PuNaK2Br6 (P2_1/c)
functional: r2SCAN+rVV10
electron band mass: 46.00 m_0

CrTlH2Cl8 (P-1)
functional: r2SCAN+U+rVV10
electron band mass: 0.95 m_0

Ba3Fe2Ta6O21 (C2/c)
functional: r2SCAN+U
electron band mass: 3.50 m_0

BiAu2K4As (Amm2)
functional: r2SCAN+rVV10
electron band mass: 0.35 m_0